compound, symmetry, theory, wavelength of the reflectance dip [nm], R_min at the reflectivity dip [%]
Ca2LaAg2Al7, R-3m, r²SCAN, 440, 55